DFT results

With r2SCAN+rVV10, we obtain for silicon-doped Hf0.25Zr0.75O2 in the polar Pca2_1 phase, Si on 3.12% of cation sites (cell and ions relaxed to zero stress, single Zr24Hf7SiO64 SQS cell) a mean Born effective charge on Si atoms of 4.40 e, a mean Born effective charge on Zr atoms of 5.34 e, a mean Born effective charge on Hf atoms of 5.27 e and a mean Born effective charge on O atoms of -2.65 e.